ThPtAl6 (P4/mmm) (element: Al) was studied in PBEsol, harmonic, where its root-mean-square displacement of Al along one axis at 298 K by PBEsol equals 0.088 Å.